crystal & system & functional & remark & result \\
\hline
Mo(110) with a 0.5 ML p(2×1) O overlayer in threefold hollow sites & reaction NH3 → NH2* + H* (dissociative adsorption), surface cell area 1.12 nm² & r2SCAN+rVV10 & - & transition-state Bader charge of the reacting Mo atom 0.77 e; transition-state Bader charge of the reacting O atom -1.19 e; transition-state Bader charge of the reacting N atom -1.27 e; transition-state Bader charge of the reacting H atom 0.58 e \\
amorphous SiO2 with 4.1 OH per nm² & reaction O-H* + MoOF4 → O-MoF4(OH)*, 1.45 nm² cell & r2SCAN+rVV10 & one patch of a glass that a learned potential made; the slab has a lower form & transition-state Bader charge of the reacting Mo atom 3.10 e \\
bare W(110) & reaction MoCl5 → MoCl4* + Cl* at a full inhibitor layer of thiophene (bound by thiophene → C4H4S*; 2.7 per nm²), less one molecule per cell,, 1.48 nm² cell & r2SCAN+rVV10 & - & transition-state Bader charge of the reacting Mo atom 1.22 e; transition-state Bader charge of the reacting Cl atom -0.58 e \\